{"compound": "SrMg6Al2", "space_group": "P4/mmm, #123", "system": "neutral N_i defect, supercell of 72 atoms", "method": "r²SCAN+rVV10", "N(E) within ~0.4 eV of EF [states/eV per atom]": 0.416}